Calculated properties

When a 6-atom Ni cluster on CH3-terminated Si(111), with one CH3 per top-layer Si atom (lowest total energy among the structures sampled, no cluster-surface reaction) is calculated with r²SCAN+rVV10 (remark: this method missed its lab check; may include a change of the surface itself; an atom lies within the surface; a larger cell may hold a lower, longer shape; rests on an intact structure that is metastable against reacting with the surface; the flat form isn't level), the energy per metal atom referenced to the bulk phase of the metal is 0.99 eV, the average energy per atom needed to remove all atoms of the cluster from the surface to vacuum as free atoms is 3.86 eV, the reaction energy for dissociation into adsorbed fragments of 4 and 2 atoms is 0.74 eV and the reaction energy for dissociation into adsorbed fragments of 3 and 3 atoms is -2.00 eV.